Simulation summary

| Compound | Space group | Theory | Result |
|---|---|---|---|
| CoHfF6 | R-3m, rhombohedral | r²SCAN+U | E(VB) − E(VB−1) in the spin channel of the valence-band maximum 0.00 eV |
| Sr5Ge2Sb | I4/mcm, tetragonal | r²SCAN | EFG tensor eigenvalue V_zz for Ge 14.2 ×10²¹ V/m²; EFG asymmetry parameter η at the Ge site 0.15; unsigned quadrupole coupling constant (QCC) of Ge 67.5 MHz; Ge NQR frequency ν_NQR (highest line) 11.2 MHz; EFG tensor eigenvalue V_zz for Sb 4.76 ×10²¹ V/m²; EFG asymmetry parameter η at the Sb site 0.00 |